Crystal	Symmetry	Case	Functional	Result
monoclinic H1 O2 Rb1 S1	No. 12	-	DFT-r2SCAN	cell parameter a 10.31 Å; b-axis length 5.940 Å; c-axis lattice parameter 11.88 Å
Y2ZrCo2	Immm	(100) surface, 3.8 Å film	PET-OMat-S (machine-learned potential)	γ_surf 1.2 J/m2
tetragonal Ag1 Cu2 Mg1	No. 139	-	DFT-r2SCAN	formation energy from the elements 0.0 eV/atom
rhombohedral Ag2 Ga1 Sc4 Zn1	No. 166	(11-20) slab, t_film = 9.5 Å	r2SCAN+SOC	density of states N(E) averaged over approximately EF ± 0.2 eV 0.868 states/eV per atom